Simulation summary

With r2SCAN meta-GGA, we obtain for Ga segregated at the Σ3 (112)[1-10] symmetric tilt grain boundary in fcc Cu (solute on the Cu site 1.1 Å away from the interface plane, boundary area of 0.63 nm² per solute atom) (remark: this method missed its lab check) an energy of the segregated solute minus that of the solute on a substitutional site in bulk Cu of -0.03 eV.
Calculations on the etch step (*Ge)(*GeH)2Ge• + SF4(g) → (*Ge)(*GeH)2GeF + SF3(g) (the dangling bond taking F from SF4) on Ge(110) with a monolayer of H (one on each outermost Ge atom) (1.36 nm² supercell) with transition-state theory on HSE06-D3(BJ)//r2SCAN+rVV10 with a ωB97M-V cluster correction (remark: r2SCAN+rVV10 missed its lab check on barriers; semilocal DFT tends to lower or remove radicals' barriers) yield a log10(r/s⁻¹) for barrier crossing per vacant site from the gas at 1 Torr and 25 °C of -5.0, a log10(r/s⁻¹) for barrier crossing per vacant site from the gas at 1 Torr and 250 °C of -2.1, a log10(r/s⁻¹) for barrier crossing per vacant site from the gas at 1 Torr and 600 °C of -0.3, a log10 of the forward rate constant (s⁻¹) at 25 °C, starting from the adsorbed reactant of 4.4 and a log10 of the forward rate constant (s⁻¹) at 250 °C, starting from the adsorbed reactant of 8.0.
Calculations on a C atom (bonded to N and 3 C; C-N 1.50 Å, C-C 1.53 Å) of intact adsorbed W(NtBu)2(NMe2)2 on bare β-Si3N4(0001) (coverage 0.67 per nm²) with HSE06 ΔSCF on r2SCAN+rVV10 geometries (remark: not checked against measurements; the surface is metastable, as it has a lower form; partly dissociated, with a bond stretched by over 18%) yield a core-level C 1s binding-energy shift (relative to C bonded to N and 3 C in gaseous W(NtBu)2(NMe2)2) of 0.43 eV.
With ωB97M-V/SMD//B3LYP-D4 with no outer waters, we obtain for the aqueous conversion of [AsO2(C2O4)(OH)]²⁻ (distorted tetrahedral, singlet, ligand bound by 1 carboxyl O) to [As(C2O4)(OH)5]²⁻ (octahedral, singlet, ligand bound by 1 carboxyl O) (balanced by liquid water; ligand, in any protonation state: oxalate) (remark: not checked against measurements) a standard Gibbs free energy change at 25 °C of 19.0 kJ mol⁻¹.